Calculated properties

r2SCAN gives an O atom (bonded to 1 Ga and 2 Zn; 3.43 Å from the defect) at an O vacancy (charge +2; the missing O was bonded to 2 Ga and 2 Zn; nearest metals Ga at 1.8 Å, Ga at 2.4 Å, Zn at 2.5 Å, Zn at 2.8 Å and Zn at 2.8 Å) in amorphous gallium-zinc oxide (1:1 Ga:Zn) (remark: not checked against measurements; a learned potential made the glass; includes a lasting rearrangement of the glass; without the cell's charged background, about 0.2 eV higher per unit of positive charge; with the core hole its sign may differ) an initial-state contribution to the O 1s binding energy shift from the average over O atoms in the defect-free film of -0.17 eV and an initial-state contribution to the O 1s binding energy shift, referenced to the same atom with no defect present of 0.25 eV.